{"formula": "tetragonal MgGaBi2", "sg": "P4/mmm", "xc": "r2SCAN+rVV10", "bare conduction-electron plasma energy Ep [eV]": 8.03, "lowest principal unscreened plasma frequency [eV]": 7.58, "lowest volume plasmon energy Ep [eV]": 13.22, "Q_LSP (−ε′/ε″) at 633 nm": 0.48, "absorptance averaged over the solar spectrum in the opaque limit [%]": 25, "luminous transmittance of a 10 nm thick film [%]": 17}
{"formula": "trigonal TaNbRu", "sg": "P3m1", "xc": "DFT (r2SCAN)", "bare conduction-electron plasma energy Ep [eV]": 4.83, "lowest principal unscreened plasma frequency [eV]": 4.70, "lowest volume plasmon energy Ep [eV]": 15.60, "absorptance averaged over the solar spectrum in the opaque limit [%]": 36, "luminous transmittance of a 10 nm thick film [%]": 9, "width of the hyperbolic frequency range [eV]": 0.00}
{"formula": "rhombohedral In3Se", "sg": "R-3m", "xc": "r2SCAN+rVV10", "bare conduction-electron plasma energy Ep [eV]": 5.85, "lowest principal unscreened plasma frequency [eV]": 5.77, "lowest volume plasmon energy Ep [eV]": 12.66, "Q_LSP (−ε′/ε″) at 633 nm": 0.36, "absorptance averaged over the solar spectrum in the opaque limit [%]": 33, "luminous transmittance of a 10 nm thick film [%]": 16}
{"formula": "MgZr3Rh2", "sg": "P4mm", "xc": "DFT (r2SCAN)", "bare conduction-electron plasma energy Ep [eV]": 2.80, "lowest principal unscreened plasma frequency [eV]": 2.08, "lowest volume plasmon energy Ep [eV]": 13.52, "absorptance averaged over the solar spectrum in the opaque limit [%]": 42, "luminous transmittance of a 10 nm thick film [%]": 23, "width of the hyperbolic frequency range [eV]": 0.00}
{"formula": "rhombohedral AgCoTe2", "sg": "R-3m", "xc": "r2SCAN+rVV10", "bare conduction-electron plasma energy Ep [eV]": 2.29, "lowest principal unscreened plasma frequency [eV]": 1.92, "lowest volume plasmon energy Ep [eV]": 0.64, "width of the transparency window above the plasmon [eV]": 0.12, "absorptance averaged over the solar spectrum in the opaque limit [%]": 60, "luminous transmittance of a 10 nm thick film [%]": 35}
{"formula": "tetragonal CrCo5Ga4", "sg": "P4/mmm", "xc": "DFT (r2SCAN)", "bare conduction-electron plasma energy Ep [eV]": 3.30, "lowest principal unscreened plasma frequency [eV]": 2.48, "lowest volume plasmon energy Ep [eV]": 18.04, "absorptance averaged over the solar spectrum in the opaque limit [%]": 47, "luminous transmittance of a 10 nm thick film [%]": 25, "width of the hyperbolic frequency range [eV]": 0.00}
{"formula": "tetragonal MgRuAl", "sg": "I4mm", "xc": "DFT (r2SCAN)", "bare conduction-electron plasma energy Ep [eV]": 4.46, "lowest principal unscreened plasma frequency [eV]": 4.22, "lowest volume plasmon energy Ep [eV]": 17.37, "interband absorption onset energy [eV]": 0.46, "absorptance averaged over the solar spectrum in the opaque limit [%]": 52, "luminous transmittance of a 10 nm thick film [%]": 33}
{"formula": "tetragonal ZrNbMo2", "sg": "P4/mmm", "xc": "DFT (r2SCAN)", "bare conduction-electron plasma energy Ep [eV]": 7.50, "lowest principal unscreened plasma frequency [eV]": 7.33, "lowest volume plasmon energy Ep [eV]": 11.47, "Q_LSP (−ε′/ε″) at 633 nm": 0.20, "absorptance averaged over the solar spectrum in the opaque limit [%]": 31, "luminous transmittance of a 10 nm thick film [%]": 24}
{"formula": "tetragonal Ti2WP2", "sg": "P4/mbm", "xc": "DFT (r2SCAN)", "bare conduction-electron plasma energy Ep [eV]": 4.65, "lowest principal unscreened plasma frequency [eV]": 4.55, "lowest volume plasmon energy Ep [eV]": 21.51, "Q_LSP (−ε′/ε″) at 633 nm": 0.30, "absorptance averaged over the solar spectrum in the opaque limit [%]": 39, "luminous transmittance of a 10 nm thick film [%]": 27}
{"formula": "monoclinic Cu4Ag3", "sg": "C2/m", "xc": "DFT (r2SCAN)", "bare conduction-electron plasma energy Ep [eV]": 8.27, "lowest principal unscreened plasma frequency [eV]": 8.14, "Q_LSP (−ε′/ε″) at 633 nm": 2.4, "absorptance averaged over the solar spectrum in the opaque limit [%]": 17, "luminous transmittance of a 10 nm thick film [%]": 46, "width of the hyperbolic frequency range [eV]": 0.00}
{"formula": "trigonal LaScPt2Zn2", "sg": "P-3m1", "xc": "DFT (r2SCAN)", "bare conduction-electron plasma energy Ep [eV]": 4.36, "lowest principal unscreened plasma frequency [eV]": 3.97, "lowest volume plasmon energy Ep [eV]": 12.05, "Q_LSP (−ε′/ε″) at 633 nm": 0.49, "absorptance averaged over the solar spectrum in the opaque limit [%]": 39, "luminous transmittance of a 10 nm thick film [%]": 40}
{"formula": "monoclinic AuRhTe4", "sg": "P2/m", "xc": "r2SCAN+rVV10", "bare conduction-electron plasma energy Ep [eV]": 2.12, "lowest principal unscreened plasma frequency [eV]": 1.33, "lowest volume plasmon energy Ep [eV]": 18.17, "absorptance averaged over the solar spectrum in the opaque limit [%]": 45, "luminous transmittance of a 10 nm thick film [%]": 18, "width of the hyperbolic frequency range [eV]": 0.00}
{"formula": "tetragonal Hf4GeSi", "sg": "I422", "xc": "DFT (r2SCAN)", "bare conduction-electron plasma energy Ep [eV]": 3.66, "lowest principal unscreened plasma frequency [eV]": 2.82, "lowest volume plasmon energy Ep [eV]": 18.63, "absorptance averaged over the solar spectrum in the opaque limit [%]": 48, "luminous transmittance of a 10 nm thick film [%]": 28, "width of the hyperbolic frequency range [eV]": 0.00}
{"formula": "orthorhombic CaMg6Ga", "sg": "Amm2", "xc": "DFT (r2SCAN)", "bare conduction-electron plasma energy Ep [eV]": 4.72, "lowest principal unscreened plasma frequency [eV]": 4.10, "lowest volume plasmon energy Ep [eV]": 11.10, "Q_LSP (−ε′/ε″) at 633 nm": 1.8, "absorptance averaged over the solar spectrum in the opaque limit [%]": 17, "luminous transmittance of a 10 nm thick film [%]": 25}
{"formula": "rhombohedral Y8Ge3BiTe4", "sg": "R-3m", "xc": "r2SCAN+rVV10", "bare conduction-electron plasma energy Ep [eV]": 2.70, "lowest principal unscreened plasma frequency [eV]": 2.63, "lowest volume plasmon energy Ep [eV]": 0.70, "width of the transparency window above the plasmon [eV]": 0.23, "absorptance averaged over the solar spectrum in the opaque limit [%]": 63, "luminous transmittance of a 10 nm thick film [%]": 39}
{"formula": "orthorhombic Li3CdSi", "sg": "Cmcm", "xc": "DFT (r2SCAN)", "bare conduction-electron plasma energy Ep [eV]": 4.12, "lowest principal unscreened plasma frequency [eV]": 3.43, "lowest volume plasmon energy Ep [eV]": 11.32, "absorptance averaged over the solar spectrum in the opaque limit [%]": 55, "luminous transmittance of a 10 nm thick film [%]": 39, "width of the hyperbolic frequency range [eV]": 0.00}